With crystal optics for second-harmonic generation (r2SCAN+rVV10's bands, shifted to HSE06's gap), we obtain for alpha-P4S5 (wavelength: 1064) a walk-off of the best phase-matched direction at 1064 nm of 4.8 degrees, a birefringence at 1064 nm of 0.187 and a shortest phase-matched harmonic of 416 nm.